HfO₂/Si(001), O atom (bonded to 4 Hf at 2.05 to 2.27 Å; 2.6 Å from the defect's centre; 4.4 Å into the amorphous HfO2 from the interface) at an O vacancy (charge 0; 4.2 Å into the amorphous HfO2 from the interface) in a stack
functional: r2SCAN ΔSCF on HSE06 geometries
remark: atoms' shifts narrowly missed their lab check; one small model of the interface
ΔBE (O 1s, same atom, with defect minus without): -0.01 eV